Computed values

Task: estimate the ωB97X-D3(BJ) result for gaseous AsFBr⁻ (singlet, anion of: bromofluoroarsenic) (remark: a ground state's spin is unsure).
Answer: As-F distance 1.820 Å, As-Br distance 2.429 Å and Br-As-F angle 97 degrees

Q: What does ωB97X-D3(BJ) give for gaseous AsFBr⁺ (singlet, cation of: bromofluoroarsenic)?
A: The As-F distance is 1.679 Å, the As-Br distance is 2.185 Å and the Br-As-F angle is 101 degrees.

Task: estimate the ωB97X-D3(BJ) result for gaseous AsFCl2⁺ (doublet, cation of: dichlorofluoroarsine).
Answer: As-F distance 1.677 Å, As-Cl distance (center to ligand) 2.063 Å, Cl-As-Cl angle 112 degrees and Cl-As-F angle 106 degrees

Task: estimate the PBE0-D3(BJ) result for gaseous AsFCl2.
Answer: As-F distance (centre to ligand) 1.729 Å, As-Cl distance (centre to ligand) 2.162 Å, intrinsic atomic orbital charge on the central As 1.06 e and Bader charge on the central As 1.62 e